First-principles data

TASK run on V_Ge near the interface of SiO2 on a strain-relaxed Si0.25Ge0.75(001) substrate, d_int = 6.1 Å in Si0.25Ge0.75 (interface #2), 1NN shell: 3 Ge, 1 Si (remark: one site in one model; the same calculation in HSE06 missed its lab check) finished: transition level above valence band of Si0.25Ge0.75 (0/-1) = 0.10 eV